AsBiMg2Rb2 (space group Imma) / SCAN+rVV10 (remark: doubtful: it includes the strain energy of another functional's geometry) / E_f: -0.66 eV per atom
Ca2InIrN (space group P4/mmm), oxygen on the nitrogen site (O_N), substitution level 1/6 / PBEsol / energy of substitution: -1.68 eV
HfN3Zr2 (space group P-6m2), neutral zirconium monovacancy (V_Zr) (site 2 of 3), supercell size: 48 atoms / HSE06 / D(E) averaged from about 0.4 eV below to about 0.4 eV above E_F: 0.208 states/eV per atom
Fe2Pt9V (space group P4/mmm), neutral vanadium-on-iron antisite defect, 48-atom supercell, referenced to the pure elements / r2SCAN+rVV10 (remark: doubtful: it includes the strain energy of another functional's geometry) / E_form: -0.87 eV
CuGaMn, (11-20) surface slab, ca. 8 Å thick, outermost copper exchanged for silver / PBEsol / workfunction: 4.72 eV
KTaO3 (space group Pm-3m), Li substituting for Ta, 1 in 8 / LDA / net spin magnetisation per cell: 4 Bohr magnetons / maximum spin magnetic moment on a single atom: 0.405 Bohr magnetons
Ga2Hg3I3InTe3 (space group P31m) / HSE06+D3(BJ) / orientationally averaged effective hole mass (harmonic average): 0.304 m₀ / Hill-averaged shear modulus G_H: 14.30 GPa / aggregate Young's modulus Y (VRH): 36.28 GPa / highest Γ-point phonon frequency of the simulation cell: 250.9 cm^-1 / alloy formation enthalpy from the P3m1 parent compounds HgGaTeI and HgInTeI: 0.473 meV/atom / ν_H: 0.269
GaNi3Pt4 (space group I4/mmm), (100) surface, d_slab = 3.8 Å / r2SCAN / workfunction: 5.10 eV
Fe4PtRh (space group F-43m) / mBEEF / D(E) averaged from about 0.4 eV below to about 0.4 eV above E_F: 0.635 states/eV per atom / spin polarization near E_F: -41.06 % / maximum spin magnetic moment on a single atom: 2.837 Bohr magnetons
Ga5Rh2 (space group C2/c) / PBEsol (remark: without LO-TO splitting) / highest-frequency Γ mode without LO–TO splitting: 293 cm^-1
O2ZnZr4 (space group P2_1/m), neutral zirconium-on-zinc antisite defect (Zr_Zn), supercell size: 28 atoms / HSE06 / D(E) averaged from about 0.4 eV below to about 0.4 eV above E_F: 0.393 states/eV per atom
Mo2NbTa (space group P4/mmm) / PBEsol / D(E) averaged from about 0.4 eV below to about 0.4 eV above E_F: 0.689 states/eV per atom